DFT results

| Formula | Symmetry | Method | Density of states N(E) averaged over approximately E_F ± 0.2 eV [states/eV per atom] | Mean Fermi velocity ⟨v_F⟩ [10⁵ m/s] |
|---|---|---|---|---|
| PdZn2 | Fm-3m | DFT-LDA | 0.311 | 10.79 |